formula; space group; theory; remark; maximum zone-center phonon frequency (no LO-TO splitting) [cm-1]
Hf₂PbSi; Pmn2₁; PET-OMat-S (machine-learned potential); without LO-TO splitting; 350
ordered BiTe₀.₂₅Se₀.₇₅; R3̄m; PET-MAD-S 1.6 (machine-learned potential); without LO-TO splitting; 133